crystal & symmetry & functional & ΔE(VB1–VB2) [eV] \\
\hline
C$_{10}$H$_{14}$Cl$_{3}$NO$_{5}$ & P2$_{1}$ & r²SCAN+rVV10 & 0.00 \\
Al$_{3}$BC & P6$_{3}$/mmc & DFT-r2SCAN & 0.00 \\